Simulation summary

At the r2SCAN+D3(BJ) level, TaV5C6 (C2/m, No. 12) shows a formation energy of -0.60 eV/atom.
At the GGA-PBEsol level, Ir12SnGe3 (P-42m, No. 111) shows a formation energy of -0.05 eV/atom.
At the AM05 level, Bi3ScO6 (R-3, No. 148) (remark: doubtful: it includes the strain energy of another functional's geometry) shows a formation energy of -1.74 eV/atom.
In the lab, CoAl (ξ) shows a formation enthalpy of -110 kJ/mol. At the HSE level, cobalt aluminide (P2_13, No. 198) shows a formation energy of -0.24 eV/atom.
According to HSE, LaYSc2O6 (Pmn21) has a formation energy of -3.70 eV/atom.
According to r²SCAN, Li4IrO5 (I4/m) has a formation energy of -1.61 eV/atom.
According to GGA-PBEsol, AuGaTe2 (I-42d, No. 122) has a formation energy of -0.18 eV/atom.
According to vdW-DF-C09, Pb2CdSe3 (P-3m1, No. 164) (remark: doubtful: it includes the strain energy of another functional's geometry) has a formation energy of -0.58 eV/atom.
In the lab, MoSi2 (I4/mmm) shows a formation enthalpy of -31.48 kcal/mol (298 K). According to r²SCAN, molybdenum disilicide (Pnma, No. 62) has a formation energy of -0.46 eV/atom.
At the LDA level, wolframite-type gallium tantalate (remark: doubtful: it includes the strain energy of another functional's geometry) shows a formation energy of -2.84 eV/atom.
According to optPBE-vdW, TiNb3S8 (P-3m1) has a formation energy of -1.26 eV/atom.
At the r2SCAN+SOC level, Lu4PdAuCu2 (Pm) (remark: doubtful: it includes the strain energy of another functional's geometry) shows a formation energy of -0.63 eV/atom.
At the GGA-PBEsol level, Rb3RhCl2F4 (C2/m) shows a formation energy of -2.06 eV/atom.
According to GGA-PBEsol, Sr2Au (Pnnm, No. 58) has a formation energy of -0.51 eV/atom.
According to SG4, Mg2AuGaSe4 (I-42m, No. 121) (remark: doubtful: it includes the strain energy of another functional's geometry) has a formation energy of -0.69 eV/atom.
At the LDA level, SrP3 (C2/m) shows a formation energy of -0.72 eV/atom.
According to HSE, BaSrCa2Cu2N2 (Amm2, No. 38) has a formation energy of -0.39 eV/atom.
At the rev-vdW-DF2 level, Pt2S3Se (C2/m) shows a formation energy of -0.43 eV/atom.
According to LDA, In2Al2Ga2Te5Se (Cm, No. 8) (remark: doubtful: it includes the strain energy of another functional's geometry) has a formation energy of -0.33 eV/atom.
At the r²SCAN level, In3WO3F3 (R3, No. 146) shows a formation energy of -1.95 eV/atom.
According to SevenNet-0 (machine-learned potential), an isolated sheet of CoTeS (P3m1, No. 156) (1 ML) (remark: doubtful: it includes the strain energy of another functional's geometry) has a formation energy of -0.25 eV/atom.
At the GGA-PBEsol level, Fe3Pt2Pd (P2/m, No. 10) shows a formation energy of -0.15 eV/atom.
At the r²SCAN level, Hf3Ga3Al4Tl2 (F222, No. 22) shows a formation energy of -0.24 eV/atom.
According to GGA-PBEsol, Nb2VSi2 (P4/mbm, No. 127) has a formation energy of -0.67 eV/atom.
According to GGA-PBEsol, Cs4Li4SeS3 (Cm) (remark: doubtful: it relaxed to a cell whose proportions differ from the given one's by over 8%) has a formation energy of -1.03 eV/atom.
According to LDA, LiMgPdSn (F-43m) (remark: doubtful: it includes the strain energy of another functional's geometry) has a formation energy of -0.64 eV/atom.
According to HSE, GaAl4P4As (Imm2, No. 44) has a formation energy of -0.67 eV/atom.
At the GGA-PBEsol level, ScNiAl (P-62m, No. 189) shows a formation energy of -0.65 eV/atom.
According to HSE, Zr3NiSi3 (C2/m, No. 12) has a formation energy of -1.02 eV/atom.
At the SevenNet-0 (machine-learned potential) level, Co2PdPtNi8 (C2/m, No. 12) shows a formation energy of 0.04 eV/atom.
At the AM05 level, W2Ru2Cu3Ni (Fmmm, No. 69) (remark: doubtful: it includes the strain energy of another functional's geometry) shows a formation energy of 0.22 eV/atom.
At the GGA-PBEsol level, SnPb2CdTe4 (P2/m, No. 10) shows a formation energy of -0.31 eV/atom.